r²SCAN run on Li2MoS4 in I-42m (remark: doubtful: it includes the strain energy of another functional's geometry) finished: formation energy = -0.97 eV/atom
SevenNet-l3i5 (machine-learned potential) run on CaLaZn in I4mm finished: formation energy = -0.20 eV/atom